HfZrSn2O8 (Pm) | DFT-PBEsol | theoretical band gap Eg: 2.84 eV
CaMgTa4O10 (Amm2) | hybrid DFT (HSE06) | theoretical minimum direct band gap: 1.542 eV